An Ag substitutional on vanadium (Ag_V) in tetragonal zircon BVO (No. 141) (sublattice concentration 1/6) was studied in DD-r²SCANH (remark: doubtful), where its net spin moment of the cell equals 2 μB.
Within MACE-MPA-0 (machine-learned potential), a Na substitutional on Sb (Na_Sb) (5-fold site) in Sb2AsS2 (No. 12) (sublattice concentration 1/12) (remark: doubtful: it includes the strain energy of another functional's geometry) is found to have a substitution energy of -1.43 eV.